Simulation summary

| compound | symmetry | case | method | result |
|---|---|---|---|---|
| K2ScSi4O10F | I4/m, tetragonal | temp. 300 K | r2SCAN meta-GGA | lattice thermal conductivity κ_L 2.0 W/mK; κ_lat without phonon-isotope scattering 2.0 W/mK; phonon thermal conductivity for a grain size of 100 nm 1.8 W/mK; lattice contribution to the thermal diffusivity 0.99 mm²/s; heat-capacity-weighted relative anharmonic linewidth (% of phonon frequency) 2.8 |
| Ta5W4 | I4/mmm, tetragonal | - | r2SCAN meta-GGA | unscreened plasma energy (minimum over polarisation directions) 5.40 eV |
| FeAu8 | I4/mmm | - | r2SCAN + spin-orbit coupling | magnetocrystalline anisotropy coefficient 0.24 MJ/m³; MAE 0.23 meV per magnetic atom |
| CaRuIrP2 | P3_221, trigonal | 193Ir nuclear gamma resonance (NGR) spectrum | r2SCAN meta-GGA | electric quadrupole splitting at the iridium nucleus 1.10 mm/s; electric field gradient V_zz at Ir 7.11 ×10²¹ V/m²; EFG asymmetry parameter η at the Ir site 0.12 |